Calculated properties

Crystal, Symmetry, System, Theory, Remark, Result
tetragonal YMnSi, #129, face: (0 0 1), r2SCAN+rVV10, -, area-weighted mean surface energy from the Wulff construction 1.60 J m-2; largest {hkl} Wulff area fraction 31 %; flatness of the Wulff polyhedron 1.35; equilibrium crystal shape (ECS) elongation 1; Wulff crystal sphericity 0.93; E_f of a 5 nm nanoparticle -0.441 eV/atom
hexagonal Ni₇B₃, #186, point defect Alᵢ, r²SCAN, -, change in total magnetization of the cell upon insertion of one Al atom 0.00 μ_B
trigonal Ba₃ZnNb₂O₉, #164, -, HSE, -, calculated E_g (direct) 4.57 eV
brownmillerite Ca₂Al₂O₅(110) surface, -, -, band alignment in G0W0 (on r2SCAN's bands), about 2.2 eV more on a face of like energy, E_vac − E_VBM at the G0W0 level 5.78 eV; G0W0 electron affinity of the most stable surface -0.64 eV